1. reaction HCl* → Cl* + H* on Ru/Si-terminated CsCl-type RuSi(110) precovered with 3.1 Cl per nm², 0.97 nm² surface supercell: RPBE//rev-vdW-DF2 (remark: not checked against measurements; an adsorbed state may be short-lived) ΔEr (each adsorbed species calculated separately) -0.87 eV